DFT results

ordered Mg0.5Cd0.25Zn0.25O (P3m1), +1.2% equibiaxial strain in (0001) by DFT (PBEsol) -> lowest zone-centre optic mode frequency (negative when imaginary) 52.21 1/cm
Mg2ZnO3 (I4/mmm), +0.5% biaxial strain in the (100) plane by DFT (PBEsol) -> lowest zone-centre optic mode frequency (negative when imaginary) 157.9 1/cm, mean electronic dielectric constant ε∞ 3.857, long-wavelength index of refraction (isotropic average) 1.964
Cd4SnSe5 (R-3m) by PET-OMat-S (machine-learned potential) -> lowest zone-centre optic mode frequency (negative when imaginary) -26.77 1/cm
Cu2Ge3 (P63/mmc) by DFT (PBEsol) -> lowest zone-centre optic mode frequency (negative when imaginary) 49.13 1/cm
brannerite-type cadmium metavanadate by DFT (PBEsol) -> lowest zone-centre optic mode frequency (negative when imaginary) 111.8 1/cm, mean electronic dielectric constant ε∞ 6.196, long-wavelength index of refraction (isotropic average) 2.489
SrRh2S6 (P-31m) by DFT (r2SCAN) -> lowest zone-centre optic mode frequency (negative when imaginary) -77.46 1/cm
Zr3GeP (Cmcm) by DFT (r2SCAN) -> lowest zone-centre optic mode frequency (negative when imaginary) 90.34 1/cm
carbon dioxide-I, at a pressure of 2 GPa by DFT (LDA) -> lowest zone-centre optic mode frequency (negative when imaginary) 94.03 1/cm